rev-vdW-DF2 run on transition state for H diffusion into Al/Ru-terminated RuAl(110), the most weakly bound atom of an adsorbed layer of 10.5 H atoms/nm² (8 per cell), with the others left on the surface, between its most stable site on the surface and that up to 2.15 Å deep finished: lower of the two H vibrational frequencies perpendicular to the path (host atoms fixed) = 504 cm⁻¹, H vib. freq. (fixed host, higher of 2 modes ⊥ to path) = 2052 cm⁻¹